First-principles data

DFT (PBE) gives MgCdSnGeO6 (R3) (remark: doubtful: it includes the strain energy of another functional's geometry) a mixing energy relative to Mg2SnGeO6 and Cd2SnGeO6 in the R3 structure of 9.785 meV/atom.